First-principles data

formula, symmetry, system, functional, remark, result
AgCsMoO4, I-4, -, DFT (r2SCAN), -, "electronic permittivity 3.09; lowest optical vibration at Γ 48 cm⁻¹; highest vibration at Γ, with the longitudinal shift 890 cm⁻¹"
Cl4Rb3Tl, P4/mmm, -, r2SCAN+rVV10, without LO-TO splitting, top optical phonon 168 cm-1
GeNiP4Si2, I-42m, -, DFT (r2SCAN), -, calculated band gap 0.06 eV
LiN4Ti3, Pm-3m, -, DFT (r2SCAN), -, volume 9.1 Å³/atom
Au4Rb3, R-3m, -, r2SCAN+rVV10, -, calculated band gap 0.00 eV
Pt2Rb2Sn, P-3m1, -, DFT (r2SCAN), -, energy of formation -0.34 eV/atom
SrIr2Ge2, I4/mmm, -, DFT (PBEsol), -, energy of formation -0.66 eV/atom
AsSbSn2, R-3m, -, r2SCAN+rVV10, -, density 6.95 g/cm³; energy above competing phases 28 meV/atom; cohesive energy 3.22 eV/atom; states at Fermi level 0.32 per eV per atom
I4PbSn, C2/m, -, rev-vdW-DF2, -, density 5.54 g/cm³; energy above competing phases 0 meV/atom
Sb4Sn4Te3, R-3m, spin polarization neglected, r2SCAN+rVV10, -, energy of formation -0.10 eV/atom
Cu3SbS4, P-43m, "temperature: 300, bands: hse06, doping: 19", "Boltzmann transport at a constant relaxation time (r2SCAN's bands fitted to HSE06's, with spin-orbit coupling)", -, Seebeck coefficient with 10¹⁹ electrons per cm³ at 300 K from the bands alone -267 μV/K; conductivity mass with 10¹⁹ electrons per cm³ at 300 K 0.62 mₑ; complexity factor with 10¹⁹ electrons per cm³ at 300 K 1.4; peak power factor with electrons at 300 K for 10 fs 5.6 μW/(cm K²); peak power factor with electrons at 300 K for 10 fs along the best axis 5.6 μW/(cm K²); ratio of the best axis's peak power factor with electrons at 300 K to the worst axis's at that doping 1.0
Ba2HgAs2, Ibam, -, "an independent-particle absorption spectrum (r2SCAN+rVV10, shifted to HSE06's gap)", -, electronic permittivity by independent particles 10.53; spread of the onset of absorption between polarisations 0.29 eV; birefringence at 1310 nm 0.296; refractive index at 1310 nm 3.43; calculated height of the onset of absorption above the band gap 0.42 eV